Calculated properties

1. SiO2 on Si(001) under 1.5% biaxial compression, Si atom (bonded to 3 Si at 2.37 Å; 2.2 Å from the defect's centre; 3.3 Å into the Si from the interface) at a Si vacancy (charge -2; 2.1 Å into the Si from the interface) in a stack: HSE06 (remark: one small model of the interface) Si IAO charge (ground state) -0.23 e
2. polar-oriented GaN with Si3N4 overlayers, Si atom (bonded to 3 N at 1.77 to 1.85 Å; 0.0 Å from the defect's centre; 5.2 Å into the amorphous Si3N4 from the interface at the N face (000-1) of GaN) at a Si dangling bond (backed by three N) (charge -1; 5.2 Å into the amorphous Si3N4 from the interface at the N face (000-1) of GaN) in a stack: HSE06 (remark: one small model of the interface) Si IAO charge (ground state) 0.68 e